With r2SCAN+rVV10, we obtain for the reaction HF(g) → F(surface) + 1/2 H2(g) on initially bare 4H-SiC(11-20), after adsorbing 22.4 F per nm² (1.07 nm² cell) (remark: this method missed its lab check on metals; a rebuilt layer, which a real surface needn't reach) a mean reaction energy (from zero up to this coverage) of -1.41 eV. With RPBE//r2SCAN+rVV10, we obtain for the reaction H(surface) + HBr(g) → Br(surface) + H2(g) on germanium (110), monolayer hydrogen-terminated (one H per top Ge atom), after 4.4 H per nm² are replaced by bromine (1.36 nm² cell) (remark: r2SCAN+rVV10 missed its lab check on metals) a mean reaction energy (from zero up to this coverage) of -0.51 eV and a mean reaction energy (from 2.2 per nm² up to this coverage) of -0.41 eV.